As1 F1 Hg2 O4 (space group C2/c), antisite F on the O sublattice (F_O), 8f position, fractional coordinates 0.09, 0.06, 0.14, with the compound's decomposition products as reservoirs | r²SCAN with HSE06 band edges | formation energy with the Fermi level at midgap: 0.10 eV
Ca1 O6 Te1 Ti1 (space group P312), Nb-on-Ti substitution (Nb_Ti), Δμ at the growth limit of lowest defect ΔHf | r²SCAN with HSE06 band edges | formation energy with the Fermi level at midgap: 0.01 eV
Cd2 Hg1 O3 (space group R3̄m), H at an interstitial site (Hᵢ), in equilibrium with the host's decomposition products | r²SCAN with HSE06 band edges | formation energy with the Fermi level at midgap: 0.04 eV
Ba3 Hf2 O7 (space group I4/mmm), K-on-Ba substitution (K_Ba), 4e position (0, 0, 0.19), grown under conditions most conducive to this defect | r²SCAN with HSE06 band edges | formation energy with the Fermi level at midgap: -0.63 eV
Ba2InGaO5 (space group Imma), interstitial H, in the growth that favours it most | r²SCAN with HSE06 band edges | formation energy with the Fermi level at midgap: 0.42 eV
magnesium chromate (MgCrO₄) (space group Cmcm), antisite Cr on the Mg sublattice (Cr_Mg), in equilibrium with the host's decomposition products | r²SCAN with HSE06 band edges | formation energy with the Fermi level at midgap: 0.36 eV
BaMgO2 (space group Cmcm), Ba on Mg's site, in the growth that favours it most | r²SCAN with HSE06 band edges | formation energy with the Fermi level at midgap: 1.86 eV
ordered Ga₀.₅Al₀.₅Sb (space group P4̄m2), Al self-interstitial (Alᵢ), Δμ at the growth limit of lowest defect ΔHf | r²SCAN+rVV10 with HSE06 band edges (remark: further charges may be stable) | formation energy with the Fermi level at midgap: 1.52 eV
rock-salt ScN (space group Fm-3m), Hf on Sc's site, in the growth that favours it most | r²SCAN with HSE06 band edges (remark: further charges may be stable; Its formation energy is below zero at every Fermi level, so either the crystal takes up this defect in bulk, or a competing phase that would limit it isn't listed) | formation energy with the Fermi level at midgap: -0.85 eV
rock-salt strontium oxide, N-on-O substitution (N_O), Δμ at the growth limit of lowest defect ΔHf | r²SCAN with HSE06 band edges | formation energy with the Fermi level at midgap: 1.16 eV
O8 Pb2 Ti3 (space group C2/m), Ti self-interstitial (Tiᵢ), Δμ at the growth limit of lowest defect ΔHf | r²SCAN+rVV10 with HSE06 band edges (remark: further charges may be stable) | formation energy with the Fermi level at midgap: 0.11 eV
ordered Sn₀.₈₇₅Ge₀.₁₂₅O₂ (space group Immm), Al-on-Sn substitution (Al_Sn), Wyckoff site 2a, (x, y, z) = (0, 0, 0), atomic chemical potentials minimizing the defect formation energy | r²SCAN with HSE06 band edges (remark: further charges may be stable) | formation energy with the Fermi level at midgap: 1.62 eV